Crystal & System & Theory & Remark & ΔE_seg for the lowest-energy segregation site, bulk Al3Sc substitutional reference (negative = attractive) [eV] \\
\hline
Al3Sc (L12, Cu3Au structure type), Σ5 (310)[001] symmetric tilt GB, Si on Al site & 1.06 nm² per solute atom & RPBE & not checked against measurements & -0.50 \\
Sc-site Cl at the commensurate Al3Sc(111)/TiN(111) heterointerface, Ti-terminated on the TiN side & Γ = 1/0.87 atoms/nm², 1:4 interface supercell, twisted by 0°, TiN lattice strained -3.4% and -3.4% & RPBE & not checked against measurements; an idealized interface, with no sites tried inside the TiN & -1.63 \\